Crystal & Case & Functional & Distance from central Zn to ligand O [Å] & Smallest angle between two Zn–O bonds at the same Zn atom [°] & Largest ∠O–Zn–O [°] \\
\hline
gaseous Zn(OAc)2 & name: bis(acetato)zinc & ωB97X-D3(BJ) & 2.027 & 65 & 135 \\